First-principles data

compound  symmetry  case  functional  result
Ag4P2Sr  No. 166  -  DFT-PBEsol  enthalpy of formation -0.30 eV/atom
LaCuO3  Pm-3m  started as Pm-3m  DFT-r2SCAN  density of states within about 0.2 eV of the Fermi energy 0.220 states/eV per atom; ΔE (vs. R-3c phase) 16.77 meV/atom
Ge4Si3Sn  No. 156  (11-20) biaxial strain, ε = -1%  DFT-PBEsol  calculated band gap 0.00 eV
C4GeSn5  No. 160  -  r²SCAN+rVV10  mean atomic volume 18.0 Å3/atom